Simulation summary

Calculations on rhombohedral Zn2Cd3S4Se (No. 160) (-1.5% strain along the [11-20] axis, no transverse cell relaxation) with Stillinger-Weber (force field) yield a strain energy of 2.177 meV/atom and a σ_uniaxial (tensile > 0) of -1.976 GPa.
Calculations on orthorhombic CoTaNb (No. 74) with HSE (remark: doubtful: a missing or small moment may come from starting with too little spin, or none) yield an enthalpy of formation of 0.15 eV per atom.
Calculations on V4SiGe3 (R3) with HSE yield a longitudinal sound velocity vl (polycrystalline) of 6.138 km s⁻¹, a polycrystalline transverse sound velocity of 2.844 km s⁻¹ and a Debye temperature (elastic) of 398.6 K.
With HSE, we obtain for rhombohedral ZnMg4S4Se (No. 160) a calculated Eg of 3.29 eV.
Calculations on orthorhombic InGa3P2Bi2 (No. 38) with GAM yield a density of electronic states g(E) within roughly 0.4 eV on either side of the Fermi level of 0.191 states/eV per atom.
With GGA-PBEsol, we obtain for BaAu2Cu3 (P6/mmm) an elastic constant C33 of 178.6 GPa, an elastic constant C44 of 35.61 GPa, a free-carrier plasma energy averaged over all directions of 5.329 eV, a Drude ħω_p (ab-plane component) of 4.372 eV, a Drude plasma energy ħω_p along the c axis of 6.853 eV and a mean ρ0 × λ over crystal directions of 12.85 10⁻¹⁶ Ω m².
With MACE-MPA-0 (machine-learned potential), we obtain for trigonal YLi2NaSb2 (No. 164) an arithmetic mean of the Voigt and Reuss shear moduli of 30.76 GPa, an isotropic Young's modulus in the Voigt–Reuss–Hill (VRH) scheme of 73.51 GPa, an elastic constant C11 of 89.23 GPa, an elastic constant C12 of 22.76 GPa, an elastic constant C13 of 20.47 GPa and an elastic constant C33 of 61.38 GPa.
Calculations on monoclinic Al4GaInPd4 (No. 12) (uniaxial [001] strain of -3%) with HISS yield a density of electronic states g(E) within roughly 0.2 eV on either side of the Fermi level of 0.201 states/eV per atom, a strain energy of 7.826 meV/atom and a σ_uniaxial (tensile > 0) of -5.153 GPa.
With PET-OMat-S (machine-learned potential), we obtain for W3TiC2Si2 (P3m1) an arithmetic mean of the Voigt and Reuss shear moduli of 103.5 GPa, an isotropic Young's modulus in the Voigt–Reuss–Hill (VRH) scheme of 268.1 GPa, an elastic constant C11 of 313.6 GPa, an elastic constant C12 of 141.4 GPa, an elastic constant C13 of 181.6 GPa and an elastic constant C33 of 336.4 GPa.
Calculations on orthorhombic HgLiFrTeSe (No. 20) with r2SCAN+D3(BJ) yield a directional harmonic mean hole mass ⟨1/mh*⟩⁻¹ of 0.403 m_0.
Calculations on CaFeCoP2 (I-4m2) (on the lattice of BaFeCoP2) with r²SCAN (remark: without LO-TO splitting) yield a highest Γ-point phonon frequency of 379 cm⁻¹.
Calculations on trigonal ordered NaSe0.25S0.75 (No. 156) with GGA-PBEsol yield a conduction-band effective mass of 0.41 m_0.
Calculations on tetragonal Li2O (No. 136) (biaxially strained by +3% in the (001) plane) with GGA-PBEsol yield a strain energy of 5.615 meV/atom and an average in-plane stress (σxx + σyy)/2 (tensile > 0) of 3.631 GPa.
Calculations on AlW2Mo5 (I4/mmm) with PET-OMat-S (machine-learned potential) yield an enthalpy of formation of -0.02 eV per atom.
Calculations on ScPdSi (P-6m2) with LDA (VWN) yield a density of electronic states g(E) within roughly 0.4 eV on either side of the Fermi level of 0.437 states/eV per atom.
With optB86b-vdW, we obtain for tetragonal Ga3BP4 (No. 115) (remark: doubtful: it includes the strain energy of another functional's geometry) an enthalpy of formation of -0.26 eV per atom.
With PET-MAD-S 1.6 (machine-learned potential), we obtain for monoclinic Al3Rh2Ti (No. 6) an enthalpy of formation of -0.70 eV per atom.
With MACE-MPA-0 (machine-learned potential), we obtain for trigonal SnHf2Pb3O9 (No. 156) an enthalpy of formation of -2.34 eV per atom.
Calculations on K2In2PbSn (P4mm) with MS-PBEl (remark: doubtful) yield a density of electronic states g(E) within roughly 0.4 eV on either side of the Fermi level of 0.262 states/eV per atom.
With MACE-MPA-0 (machine-learned potential), we obtain for cubic WScBaNaO6 (No. 216) (remark: without LO-TO splitting) a highest Γ-point phonon frequency of 827 cm⁻¹.
With MACE-MPA-0+D3(BJ) (machine-learned potential), we obtain for P2OS2 (Cmc21) (on the lattice of As2OS2) (remark: without LO-TO splitting) a highest Γ-point phonon frequency of 1023 cm⁻¹.
With r²SCAN, we obtain for MgZn5S2Se4 (Cm) an enthalpy of formation of -1.00 eV per atom.
Calculations on Au6Sb3Te2Se (Cm) with HSE yield a calculated Eg of 0.00 eV.
With GGA-PBEsol, we obtain for rhombohedral GaVF6 (No. 148) (biaxially strained by +2.25% in the (0001) plane) a lowest ω_opt(Γ) (< 0 if imaginary) of 101.8 cm⁻¹.